First-principles data

r²SCAN+D3(BJ)-ATM predicts that ordered Mg0.75Zn0.25O (space group Pm) (remark: without LO-TO splitting) has a highest zone-center phonon of 572 cm-1.
rev-vdW-DF2 gives lithium aluminum selenide (space group P-4m2) a bulk modulus of 22 GPa.